Calculated properties

According to ωB97X-D3(BJ), the gas-phase protolysis Ni(tmeda)Cl2 + CH3CH(CH3)OH → Ni(CH3CH(CH3)O)(tmeda)Cl + HCl (tmeda: tetramethylethylenediamine) has a Ni-Cl distance (reacting bond in the first reactant) of 2.21 Å, a Ni-Cl Mayer bond order (reacting bond in the first reactant) of 0.83, a Hirshfeld charge on the Ni in the first reactant of 0.28 e, a H-O distance (reacting bond in the second reactant) of 0.96 Å and a H-O Mayer bond order (reacting bond in the second reactant) of 0.98.